First-principles data

Y$_{4}$TaN$_{5}$ (space group I4), substitutional O impurity at the N site (6-fold site), 1 in 20 / DFT (r2SCAN) / energy of substitution -2.1 eV